Simulation summary

r2SCAN with HSE06 band edges predicts that the W vacancy in scheelite strontium tungstate has a number of unpaired electrons (q = +2) of 2, a number of unpaired electrons (q = +1) of 1, a number of unpaired electrons (q = 0) of 0.00, a number of unpaired electrons (q = -1) of 1, a number of unpaired electrons (q = -3) of 1 and a number of unpaired electrons (q = -4) of 0.00.
r²SCAN predicts that the (100) surface of rock-salt TiC [Fm-3m] (ending in TiC over TiC) has a surface energy γ of 1.78 J/m². In experiments on TiC (Fm-3m), the mean surface energy is 1.19 J/m² (face).
HSE gives N on As's site next to a vacancy of As in zinc-blende GaAs [F-43m] (remark: N_As–v_As can rearrange into a lower defect; shallow levels aren't counted) a most positive stable charge state of 3 e and a most negative thermodynamically stable charge state of -1 e.
DD-RSH-CAM gives B on O's site in Dy2O3 [Ia-3] (remark: further charges may be stable; 4f levels left out) a (−/2−) thermodynamic transition level above the valence band edge of 6.33 eV, a (−/2−) thermodynamic transition level below the conduction band edge of 0.58 eV, a (2−/3−) thermodynamic transition level above the valence band edge of 6.34 eV and a (2−/3−) thermodynamic transition level below the conduction band edge of 0.57 eV.